The (001) surface of Hf3Co2Ge3 [Cmcm, #63] (6.6-Å-thick slab) was studied in PBE (remark: doubtful: it includes the strain energy of another functional's geometry), where its surface energy γ equals 1.62 J m-2.
Within PBEsol, the (001) surface of Ca3In2As4 [Pnnm, #58] (4.3-Å-thick slab) is found to have an IP of 4.45 eV.